DFT results

formula & space group & case & functional & remark & result \\
\hline
4H-SiC & P63mc & Ti on Si's site next to interstitial O, in its lowest form at each charge & r2SCAN & not checked against measurements & lowest principal elastic dipole moment at charge 0 (positive sign: defect expands the lattice) 12.4 eV; intermediate eigenvalue of the elastic dipole tensor in charge state 0 (positive for lattice expansion) 16.1 eV; largest principal value of the elastic dipole tensor in charge state 0 (positive for lattice expansion) 35.6 eV \\
monoclinic HfO2 & P21/c & Sr on Hf's site next to W on Hf's site, in its lowest form at each charge & HSE06 & the supercell may bias an open shell's anisotropy; not checked against measurements & algebraically smallest eigenvalue of Pij, the elastic dipole tensor, in the -2 charge state with EF at the valence-band edge (positive if the crystal expands) 10.3 eV; middle eigenvalue of the elastic dipole tensor, charge state -2, EF at the valence band maximum (positive for lattice expansion) 12.8 eV; P1 in the -2 charge state for EF = Ev (elastic dipole principal values ordered P1 ≥ P2 ≥ P3, positive for dilatation of the crystal) 23.2 eV \\
alpha-Al2O3 & R-3c & La on Al's site next to Mg on Al's site, in its lowest form at each charge & r2SCAN & the supercell may bias an open shell's anisotropy; not checked against measurements & lowest principal elastic dipole moment at charge 0 (positive sign: defect expands the lattice) 24.2 eV; intermediate eigenvalue of the elastic dipole tensor in charge state 0 (positive for lattice expansion) 36.8 eV; largest principal value of the elastic dipole tensor in charge state 0 (positive for lattice expansion) 41.7 eV \\